Computed values

| Formula | Symmetry | Theory | Optical absorption per unit volume of a small spherical particle in water between 400 and 700 nm [μm²/μm³] | Optical absorption per unit volume of a small spherical particle in water between 700 and 1350 nm [μm²/μm³] |
|---|---|---|---|---|
| La4Pd10In21 | C2/m | DFT-r2SCAN | 16 | 4.4 |
| Sr2Pt3Zn4Ga | P-4m2 | DFT-r2SCAN | 22 | 4.9 |
| CaIrZnIn | C2/m | DFT-r2SCAN | 19 | 6.1 |
| Rh4ZnIn3 | P4/mmm | DFT-r2SCAN | 19 | 6.0 |
| ordered Mg0.5Zn0.5Rh | Fm-3m | DFT-r2SCAN | 23 | 5.6 |
| ordered Sr0.5Ca0.5Ge | Pmc21 | DFT-r2SCAN | 11 | 4.7 |
| Ca2VIr3 | P63/mmc | DFT-r2SCAN | 15 | 3.9 |
| Th2NiB10 | Pbam | DFT-r2SCAN | 17 | 8.0 |
| Sc3Ru2Ga | P4/mmm | DFT-r2SCAN | 14 | 7.7 |
| Mg3In2Bi | P4/mmm | DFT-r2SCAN | 7.6 | 2.1 |
| Zr2NbAu | P4/mmm | DFT-r2SCAN | 16 | 4.6 |
| Ba7Pd2In2 | Cmmm | DFT-r2SCAN | 27 | 9.2 |
| Mg2Pd2Sn | P4/mbm | DFT-r2SCAN | 18 | 2.7 |
| CaPdSi | P213 | DFT-r2SCAN | 19 | 6.0 |
| NdAuIn | P-62m | DFT-r2SCAN | 14 | 4.4 |
| Sc4Co2NiGa | R-3m | DFT-r2SCAN | 15 | 7.5 |
| Y2Pd5Ga5 | Pmmm | DFT-r2SCAN | 24 | 5.4 |
| Ca2Ni3Zn | P63/mmc | DFT-r2SCAN | 20 | 5.2 |
| ZrTaNb2 | P4/mmm | DFT-r2SCAN | 17 | 3.3 |
| BaZn3Al4 | P4/mmm | DFT-r2SCAN | 10 | 5.7 |
| RhIr2Ga3 | P4/mmm | DFT-r2SCAN | 15 | 6.6 |
| V4W4Mo5 | C2/m | DFT-r2SCAN | 10 | 3.9 |
| Sr3Ni4Al2 | C2/m | DFT-r2SCAN | 25 | 6.2 |
| MgCu2-type BaPd2 | - | DFT-r2SCAN | 14 | 3.4 |
| ScRuAl | Pnma | DFT-r2SCAN | 12 | 4.7 |
| Nb3Ru4Cu | I4/mmm | DFT-r2SCAN | 6.6 | 2.1 |
| TiTaSe4 | P2/m | r2SCAN+rVV10 | 18 | 6.7 |
| Ca3Cu4Al2 | C2/m | DFT-r2SCAN | 34 | 5.3 |
| Mg4PtZn2 | R-3m | DFT-r2SCAN | 14 | 3.6 |
| Ca2La4As3N2 | I4/mmm | r2SCAN+rVV10 | 6.5 | 1.6 |
| ZnIn2Sn | P4/mmm | DFT-r2SCAN | 3.0 | 0.79 |
| Sc2RhPd | P4/mmm | DFT-r2SCAN | 26 | 7.1 |